Computed values

Compound & Case & Method & Remark & Result \\
\hline
a free-standing (011) film of 4 cation layers cut from polar orthorhombic (Pca21) Hf0.5Zr0.5O2 & polar axis c, Hf and Zr in alternate planes, with 3 H2O taken up on each face and 1 × (H⁺ taken off on the positive face and H⁺ added on the negative face) per 37 Å² cell & r²SCAN on r²SCAN+rVV10 geometries & not checked against measurements; some molecules are loosely bound and turn easily; sensitive to the arrangement of H & vacuum level difference between the polar faces (positive minus negative) 0.26 eV \\
unsupported (111) nanosheet comprising 5 cationic layers of orthorhombic Pca21-ZrO2 & peroxide-type oxygen adsorption on both sides, 4 O per side per 46 Å² cell, polar c-axis & r²SCAN+rVV10 & not checked against measurements & vacuum level difference between the polar faces (positive minus negative) -1.09 eV; ionisation energy change ΔIE from the bare film (bulk band-edge reference, two-face average) 0.60 eV \\
unsupported (111) nanosheet comprising 5 cationic layers of orthorhombic Pca21-HfO2 & polar axis [001], NH occupying surface O sites at a coverage of 4 per 45 Å² on each face & r²SCAN on r²SCAN+rVV10 geometries & not checked against measurements; sensitive to the arrangement of H & vacuum level difference between the polar faces (positive minus negative) -1.43 eV \\